crystal	functional	remark	result
amorphous SiON (38.5 at.% Si, 30.8 at.% O and 30.8 at.% N)	r2SCAN+rVV10	a learned potential made the glass	optical dielectric constant 3.04; static dielectric constant κ 5.84
amorphous SiAlON (25.2 at.% Si, 16.1 at.% Al, 27 at.% O and 31.7 at.% N)	r2SCAN+rVV10	a learned potential made the glass	density ρ 2.951 g/cm3; modulus of elasticity 183.878 GPa; average cation CN 4.122; bond length averaged over all bonds 1.761 Å; energy of formation ΔE_f -1.956 eV atom⁻¹
amorphous Se-Te-Ge (34 at.% Te and 26 at.% Ge, balance Se)	r2SCAN+rVV10	a learned potential made the glass; its conductivities tend to be high	Cahill–Pohl κ_min at 300 K 0.25 W/(m·K); high-temperature minimum thermal conductivity (Cahill model) 0.25 W/(m·K); longitudinal speed of sound 2.19 km/s; shear wave speed 1.19 km/s
amorphous hafnium zirconium yttrium oxide (Zr/(Hf+Zr+Y) = 0.4, Y/(Hf+Zr+Y) = 0.16)	r2SCAN+rVV10	a learned potential made the glass	density ρ 7.24 g/cm3
amorphous S-Ge (47 at.% Ge, balance S)	r2SCAN+rVV10	a learned potential made the glass	mean Born charge of Ge 2.28 e; mean Born charge of S -2.02 e
amorphous Sn10Te70Se20	r2SCAN with HSE06's shift	a learned potential made the glass; this method failed a lab check: Tauc gap, between like materials	calculated Tauc gap energy E_T 0.502 eV
amorphous silicon sodium boron oxide (Na/(Si+Na+B) = 0.3, B/(Si+Na+B) = 0.16)	r2SCAN+rVV10	a learned potential made the glass	mean Born charge of B 2.06 e; mean Born charge of Na 1.07 e; mean Born charge of O -1.57 e; mean Born charge of Si 3.05 e
amorphous SiMgON (32.1 at.% Si, 11.9 at.% Mg, 15.7 at.% O and 40.3 at.% N)	r2SCAN with HSE06's shift	a learned potential made the glass	calculated Tauc gap energy E_T 4.886 eV; RI at 633 nm 1.896
amorphous HfAlZrON (26.4 at.% Hf, 7.1 at.% Al, 3.7 at.% Zr, 46.4 at.% O and 16.3 at.% N)	r2SCAN+rVV10	a learned potential made the glass	optical dielectric constant 4.95; static dielectric constant κ 20.1
amorphous tin zinc aluminum oxide (Zn/(Sn+Zn+Al) = 0.34, Al/(Sn+Zn+Al) = 0.16)	r2SCAN+rVV10	a learned potential made the glass	vibrational specific heat (harmonic, T = 500 K) 0.514 J g⁻¹ K⁻¹; vibrational specific heat (harmonic, T = 600 K) 0.532 J g⁻¹ K⁻¹
amorphous tantalum bismuth titanium oxide (Bi/(Ta+Bi+Ti) = 0.14, Ti/(Ta+Bi+Ti) = 0.12)	r2SCAN+rVV10	a learned potential made the glass	mean Born charge of Bi 4.46 e; mean Born charge of O -2.57 e; mean Born charge of Ta 6.38 e; mean Born charge of Ti 5.13 e
amorphous Ga47In29Sn24 oxide	r2SCAN+rVV10	a learned potential made the glass	Cahill–Pohl κ_min at 300 K 0.98 W/(m·K); high-temperature minimum thermal conductivity (Cahill model) 1.1 W/(m·K); longitudinal speed of sound 5.24 km/s; shear wave speed 2.71 km/s